Calculated properties

Crystal; Case; Theory; Remark; Result
clean Pt(111); ordered monolayer of the thiol C12H26S (R-SH → RS* + ½ H2, R = dodecyl); optB88-vdW on rev-vdW-DF2 geometries; "not checked against measurements; a small difference, which magnifies errors"; "grafting energy per additional molecule between grafting densities of 3.75 and 4.28 nm⁻² (negative = favourable) -2.4 eV; grafting energy per additional molecule between grafting densities of 4.28 and 5.00 nm⁻² (negative = favourable) -1.8 eV"
α-quartz silica; Nb dopant on a Si site (Nb_Si); HSE06 hybrid DFT; "less sure for a partly filled d or f shell; the host's gap may be too narrow; this method missed its lab check"; "(+/0) defect level above the top of the valence band 4.72 eV; (+/0) defect level below the bottom of the conduction band 3.11 eV"
reaction of adsorbed RuCl4 with adsorbed H to form adsorbed RuCl3 and adsorbed HCl on the Al-terminated (100) facet of RuAl; -; harmonic transition-state theory on rev-vdW-DF2; "this method missed its lab check on barriers; only an estimate, as no saddle converged"; "log10 k_fwd (s⁻¹ per site, unit coverages) at 200 °C -13.9; log10 k_fwd (s⁻¹ per site, unit coverages) at 300 °C -8.8; log10 k_fwd (s⁻¹ per site, unit coverages) at 400 °C -5.3"
the gas-phase abstraction SnCl2 + H → SnCl + HCl; -; ωB97X-D3(BJ); -; "reaction entropy ΔSr (298 K, 1 bar) 20.9 J/(mol K); ΔZPE of reaction 15.0 kJ mol⁻¹"
AlH(CH3CH(CH3)O) surface species on Al-terminated Al3Ti(110); -; rev-vdW-DF2; -; "shortest Al-Ti distance (adsorbate Al, surface Ti) 2.69 Å; shortest bond from adsorbate Al to surface Al 2.82 Å; shortest O-Al distance (adsorbate O, surface Al) 1.88 Å; C–C bond length in the adsorbate 1.52 Å; Al–O bond distance in the adsorbate 1.87 Å; C–O bond distance in the adsorbate 1.46 Å"
wurtzite GaN containing 33.3 at.% indium relative to total cations; (0001) film, equibiaxial strain +1%, one SQS realization (Ga32In16N48), single polarization domain; r2SCAN meta-GGA; not checked against measurements; "elastic stiffness constant C11 287 GPa; elastic stiffness constant C12 111 GPa; elastic stiffness constant C13 92 GPa; elastic stiffness constant C33 305 GPa; elastic stiffness constant C44 79 GPa"
CH2CHCH2 on IrAl(110) with mixed Al/Ir termination; slab cell with a surface area of 1.02 nm²; RPBE//rev-vdW-DF2; not checked against measurements; "average formation energy per adsorbate at a coverage of 1.0 nm⁻², relative to gas-phase CH4 and H2 3.01 eV; average formation energy per adsorbate at a coverage of 2.0 nm⁻², relative to gas-phase CH4 and H2 3.02 eV; average formation energy per adsorbate at a coverage of 2.9 nm⁻², relative to gas-phase CH4 and H2 3.13 eV; average formation energy per adsorbate at a coverage of 3.9 nm⁻², relative to gas-phase CH4 and H2 3.22 eV; average formation energy per adsorbate at a coverage of 4.9 nm⁻², relative to gas-phase CH4 and H2 3.64 eV; average formation energy per adsorbate at a coverage of 7.8 nm⁻², relative to gas-phase CH4 and H2 4.62 eV"
bare anatase TiO2(101) slab; ordered monolayer of the thiol C12H10S (R-SH → RS* + H*, R = biphenyl-4-yl, H* on a surface anion), 2.58 × 10¹⁴ molecules/cm², 1 per cell; r²SCAN+rVV10 on rev-vdW-DF2 geometries; "this kind of calculation missed its lab check; such changes were mostly too negative"; Φ_coated − Φ_uncoated (step in E_vac at zero band bending) -0.34 eV
the gas-phase reaction CoH(CO)4 → CoH(CO)3 + CO; -; a collision-limit estimate on ωB97M-V//PBE0-D3(BJ); "not checked against measurements; unsure, as CCSD(T) disagrees"; "upper bound on log10(k∞/s⁻¹) at 200 °C 4.0; upper bound on log10(k∞/s⁻¹) at 300 °C 6.5; upper bound on log10(k∞/s⁻¹) at 400 °C 8.2"
7 at.% F-doped silica glass (SiOF) modeled as Si36F8O68; one Kr atom; transition-state theory on r²SCAN on r²SCAN+rVV10 geometries; "not checked against measurements; the glass is a bond-switching model; may hold only below about 10^5 Pa; uncertain by an order of magnitude or more; a real film may be far more permeable"; log10 permeability in mol/(m s Pa) at 25 °C (dilute-gas limit, median of 5 cells) -35.1
InGaZnO4 (amorphous, low density, 5.24 g/cm³); H on metal at interstitial H (charge -1); LAK on r²SCAN geometries; "such values missed their lab check, which had only other elements; a learned potential made the glass; some sites aren't minima in HSE06; some sites include a lasting rearrangement of the glass; most sites probably have a lower form"; "size of the quadrupole coupling C_Q of ²H (mean over the 4 sites where it's bonded to 2 In) 0.053 MHz; size of the quadrupole coupling C_Q of ²H (mean over the 4 sites where it's bonded to 1 In and 1 Zn) 0.047 MHz; size of the quadrupole coupling C_Q of ²H (mean over the 8 sites where it's bonded to 2 Zn) 0.066 MHz"
H-covered Si(001)-2×1; band of the bend of SiH bonded to three Si (2 modes per cell) at the reacting site before the step BH3(g) + H* → BH2* + H2(g) (at a surface Ge atom next to Si), 2.4 nm² cell; DFT (PBEsol); -; intensity-weighted ⟨ν̃_harm⟩ 583 cm-1
cubic aluminum arsenide; Ir dopant on an Al site (Ir_Al), chemical potentials referenced to the elemental phases; HSE06 hybrid DFT; "a hybrid suits this metal reservoir poorly; not checked against measurements"; "midgap formation energy 2.71 eV; most stable charge state with the Fermi level at midgap 0.00 e; E_form at the VBM (q = +2) 1.97 eV; E_form at the VBM (q = +1) 2.03 eV; E_form at the VBM (q = 0) 2.71 eV; E_form at the VBM (q = -1) 4.24 eV"
wurtzite Al0.67Sc0.33N containing 16.7 at.% lutetium relative to total cations; stress-free, Al24Sc16Lu8N48 SQS supercell, one configuration, monodomain; HSE06 hybrid DFT; the same calculation in r2SCAN+rVV10 missed its lab check; "33 component of the piezoelectric strain tensor d 51.4 pm/V; 31 component of the piezoelectric strain tensor d -18.4 pm/V; 15 component of the piezoelectric strain tensor d -1.7 pm/V; effective thin-film piezoelectric constant d33,f, clamped in plane, along c 19.87 pm/V"
a-GaZnO (Ga:Zn = 2:1); "O atom (bonded to 3 Ga; 3.64 Å from the defect) at interstitial H (charge -1; as a hydroxyl; nearest metals Ga at 2.4 Å, Ga at 2.4 Å, Ga at 2.5 Å, Ga at 2.5 Å and Ga at 2.6 Å)"; HSE06 on r²SCAN geometries; "such values missed their lab check; a learned potential made the glass; metals trap two of the electrons, and in HSE06 such forms are almost never as stable as charge +1; the sign means little, as η is near 1"; oxygen-17 quadrupolar coupling C_Q -5.00 MHz
LiNbO3-type lithium tantalate; C dopant on a Li site (C_Li); G0W0@r²SCAN + r²SCAN relaxation energies; "the host's gap is unsure; not converged with the cell's size; not checked against measurements"; (3+/+) defect level above the top of the valence band 4.16 eV
HCl* + O* → OH* + Cl* on the silicon-terminated (110) surface of Mo3Si; -; harmonic transition-state theory on optB88-vdW//rev-vdW-DF2; "the same calculation in rev-vdW-DF2 missed its lab check on barriers; no saddle was found on the path"; "log10 k_fwd (s⁻¹ per site, unit coverages) at 200 °C 13.0; log10 k_fwd (s⁻¹ per site, unit coverages) at 300 °C 13.1; log10 k_fwd (s⁻¹ per site, unit coverages) at 400 °C 13.1; common logarithm of the rate constant of the back reaction in s⁻¹ per site, at 300 °C and unit coverages 6.1"
Me-amd adsorbed on Ru(10-11); Me-amd: N,N'-dimethylacetamidinate; rev-vdW-DF2; -; "net Bader charge of the adsorbate -0.61 e; work function change upon adsorption at one adsorbate per 0.93 nm² -1.30 eV; top harmonic vibrational frequency of the adsorbed species 3037 cm-1"
monoclinic (P21/c) Hf0.5Zr0.5O2 with Sc on 6.25% of the cation sites and compensating vacancies on 1.56% of the O sites; clamped to the polar phase's (111) plane at 0% biaxial strain, in its own lowest orientation, one quasi-random Hf15Zr15Sc2O63 cell; r²SCAN+rVV10; the monoclinic phase is strongly distorted; "CN_eff(O) 3.2; average bond length lav of O 2.125 Å"
gaseous Cp; name: cyclopentadienyl radical; ωB97M-V//ωB97X-D3(BJ); not checked against measurements; "first vertical ionization energy 8.44 eV; vertical EA 1.60 eV; vertical detachment energy of the anion 1.98 eV"
reaction RhCp(CO)* → Rh(CO)* + (Cp)* on Si-terminated MnP-type RhSi(011) (axes b < a < c); -; rev-vdW-DF2; "a much lower path may exist; DFT didn't follow the whole path"; "stretched Rh-C bond length in the TS geometry (bond breaking) 2.11 Å; magnitude of the imaginary vibrational wavenumber at the saddle point, slab kept rigid 188 cm-1; q_Bader(ads) at the TS -1.24 e; E_ZPE(TS) − E_ZPE(IS) -0.08 eV"
K atom dissolved interstitially in amorphous Ta2O5; EF = E_CBM − Eg/2; r2SCAN meta-GGA; "not checked against measurements; a learned potential made the glass"; preferred charge state 1 e
gaseous SiCl3(OCH2CF3)⁻; doublet, anion of: trichloro(2,2,2-trifluoroethoxy)silane; ωB97X-D3(BJ); -; zero-point energy correction 1.430 eV
third transition state in the aqueous cleavage of the Si-O bond of SiF2-O in the ring SiF2O(SiH2O)4 (a cluster model of SiO2) by F⁻; "3 further explicit waters, etchant at 1 mol/L, associative path; at this point: 3 H transfers"; ωB97M-V/SMD//B3LYP-D4; -; "Si-O Wiberg bond order (bond to the leaving group) 0.47; intrinsic atomic orbital partial charge on the central silicon atom 1.92 e; partial charge on the leaving oxygen from intrinsic atomic orbital analysis -0.97 e"
scission of surface-bound CH3C into surface-bound CH3 and a carbon adatom on the Al/Co termination of CoAl(110); -; rev-vdW-DF2; -; "C–C distance at the transition state (breaking bond) 2.06 Å; magnitude of the imaginary vibrational wavenumber at the saddle point, slab kept rigid 414 cm-1; q_Bader(ads) at the TS -1.48 e; E_ZPE(TS) − E_ZPE(IS) -0.05 eV"
C2H4 adsorbed on bare W(110); coverage 0.88 per nm², intact; r²SCAN+rVV10; -; "net Bader charge of the adsorbate -0.88 e; work function change upon adsorption -0.49 eV"
amorphous In-Ga-Zn oxide (In:Ga:Zn = 1:4:1); "Zn atom (bonded to 4 O; 2.99 Å from the defect) at an O vacancy (charge +2; the missing O was bonded to 1 In and 2 Ga; nearest metals Ga at 1.7 Å, Ga at 2.1 Å, In at 2.8 Å, Zn at 3.0 Å and Ga at 3.4 Å)"; r2SCAN meta-GGA; "such values missed their lab check; a learned potential made the glass; the sign means little, as η is near 1"; "QCC C_Q for Zn-67 24.0 MHz; quadrupole asymmetry parameter η 0.97"
AlBr3* dissociation to AlBr2* + Br* at the (321) surface of molybdenum; -; rev-vdW-DF2; "this method missed its lab check; no saddle, as the path falls straight to the products; a reactant or product has no intact minimum; further bonds break past the saddle"; barrier along the proposed path, relative to the gas-phase reactant -3.40 eV
a-Ta3N5; reaction Ta-N + HF → Ta-F + H-N of one molecule with one Ta-N bond, for one 1.96 Å Ta–N bond chosen for its low-energy transition state, attacked Ta coordinated by 5 N, leaving N by 3 Ta, Ta–N–Ta angles 98° and 151° to that bond; r²SCAN+rVV10; "this method missed its lab check on reaction energies; a learned potential made the glass; other bonds change too; the search is unsure in glasses with a metal; the molecule falls apart with no barrier; the attacked bond doesn't fully break"; ΔE_rxn (vs. free molecule + empty glass, negative = favourable) -0.91 eV
hydroxylated m-ZrO2(-111) slab carrying 4.5 bridging OH per nm²; "bis(ethylcyclopentadienyl)ruthenium adsorbed on a full inhibitor layer of butanal (bound by butanal + H* → C4H9O*; 3.0 per nm²), less one molecule per cell,, in-plane cell area 1.33 nm²"; transition-state theory on rev-vdW-DF2//r²SCAN+rVV10; "not checked against measurements; with estimated vibrations"; "Arrhenius Ea for molecular desorption at 250 °C 0.83 eV; log10 of the molecular desorption rate constant in s⁻¹ at 150 °C 8.3; log10 of the molecular desorption rate constant in s⁻¹ at 250 °C 10.2; log10 of the molecular desorption rate constant in s⁻¹ at 350 °C 11.5"
Ti(OMe)4 adsorbed on Ir(111), with a quarter layer of O in fcc hollows (2×2); not dissociated, surface concentration 0.98E14 cm-2; vdW-DF2; "not checked against measurements; counts from the monomer, though the vapour can be largely dimers; a bond of the surface opens"; Ead (negative values indicate attraction to the surface) -1.27 eV
RuBr(CO)3⁻ formation from gaseous RuBr(CO)4 by electron-induced dipolar dissociation with loss of CO⁺; -; B2GP-PLYP-D3(BJ)//ωB97X-D3(BJ); not checked against measurements; thermochemical reaction threshold ΔE(0 K) 12.00 eV